First-principles data

Calculations on the recoil ejection of Mo from the surface of molybdenum (110) (clean starting surface, added nitrogen coverage 1.2 nm⁻²) (single MD trajectory, 9.643 eV outward normal recoil of Mo (10 Mo-Mo, 1 Mo-N surface bonds, depth 1.10 Å below the top atom), cell area 0.84 nm², 0 K) with r2SCAN molecular dynamics yield an atomic-sphere magnetic moment of the Mo at t = 13.41 fs of 0.00 μB, an atomic-sphere magnetic moment of the Mo at t = 24.42 fs of 2.15 μB, an atomic-sphere magnetic moment of the Mo at t = 38.48 fs of 3.13 μB, an atomic-sphere magnetic moment of the Mo at t = 51.09 fs of 3.52 μB, an atomic-sphere magnetic moment of the Mo at t = 67.62 fs of 3.80 μB and an atomic-sphere magnetic moment of the Mo at t = 87.27 fs of 4.00 μB.